First-principles data

formula & symmetry & case & theory & remark & result \\
\hline
diamond cubic silicon & Fd$\bar{3}$m & $\mathrm{S_{Si}}$-$\mathrm{Ni_{i}}$, overall spin moment 0 μB when the defect charge is +2, 1 μB when it is +1 & DD-r2SCAN & such barriers missed their lab check, and real ones can be far lower & hole capture barrier E$_b$ (classical, CCD, initial charge state q = +1) 0.28 eV; Marcus activation energy for hole capture by the defect in charge state +1 0.33 eV \\
monoclinic hafnium dioxide & - & $\mathrm{N_{O}}$ defect, 4-coordinate O site, mean O–Hf bond length 2.20 Å, spin-only moments 1 μB (charge 0) and 0 μB (charge -1), charge 0 in a higher-lying local minimum & HSE06 & one charge is never the lowest (negative U); the host also self-traps holes; from an extrapolated curve; such barriers missed their lab check, and real ones can be far lower & hole capture barrier E$_b$ (classical, CCD, initial charge state q = -1) 0.04 eV \\
zinc-blende SiGe & F-43m & Pt on Si's site, an ordered alloy, net spin 1 μB at charge -1 and 0 μB at charge -2 & DD-r2SCAN & the same atoms are lower as another defect; the spin is unsure; from an extrapolated curve; such barriers missed their lab check, and real ones can be far lower & hole capture barrier E$_b$ (classical, CCD, initial charge state q = -2) 1.42 eV \\
β-silicon nitride & - & $\mathrm{Rh_{Si}}$ defect, overall spin moment 1 μB when the defect charge is -4, 0 μB when it is -5 & HISS & an unsure charge correction; such barriers missed their lab check, and real ones can be far lower & classical electron capture barrier at charge -4 from the configuration coordinate diagram 0.18 eV; non-radiative electron-capture barrier by Marcus theory, starting from charge state -4 0.16 eV \\
wurtzite gallium(III) nitride & - & $\mathrm{O_{i}}$ defect, total magnetization (μB): 1 for q = -1, 0 for q = -2, metastable minimum for q = -2 & DD-r2SCAN & one charge is never the lowest (negative U); such barriers missed their lab check, and real ones can be far lower & classical electron capture barrier at charge -1 from the configuration coordinate diagram 0.06 eV; non-radiative electron-capture barrier by Marcus theory, starting from charge state -1 0.04 eV; Marcus activation energy for hole capture by the defect in charge state -2 0.42 eV \\
alpha-quartz silicon dioxide & P3$_2$21 & $\mathrm{Sn_{Si}}$-$\mathrm{Vac_{O}}$, overall spin moment 1 μB when the defect charge is -1, 0 μB when it is -2 & HSE06 & the same atoms are lower as another defect; such barriers missed their lab check, and real ones can be far lower & classical electron capture barrier at charge -1 from the configuration coordinate diagram 0.07 eV; non-radiative electron-capture barrier by Marcus theory, starting from charge state -1 0.06 eV \\
InGaZnO4 & P2/m & vanadium (V, which isn't a vacancy) on Ga's site, with its cations ordered, net spin 1 μB at charge +1 and 2 μB at charge 0 & DD-r2SCAN & the carrier changes its orbital on the way; such barriers missed their lab check, and real ones can be far lower & classical electron capture barrier at charge +1 from the configuration coordinate diagram 0.00 eV; non-radiative electron-capture barrier by Marcus theory, starting from charge state +1 0.00 eV; Marcus activation energy for hole capture by the defect in charge state 0 0.41 eV \\
4H-silicon carbide & - & $\mathrm{Sc_{Si}}$ defect, Si_k site, net magnetic moment 1 μB when the charge is 0 and 0 μB when it is -1 & HISS & from an extrapolated curve; such barriers missed their lab check, and real ones can be far lower & hole capture barrier E$_b$ (classical, CCD, initial charge state q = -1) 0.03 eV \\